First-principles data

Crystal  Space group  System  Theory  Remark  Result
ZnCd3Te4  Cm  under biaxial strain of +3% in the (001) plane, other dimensions fixed  HSE06@PBE  -  theoretical Eg (direct) 1.175 eV
lead(II) oxide  Pmn21  -  rev-vdW-DF2  doubtful  hole eff. mass (directional harmonic avg.) 2.783 m_e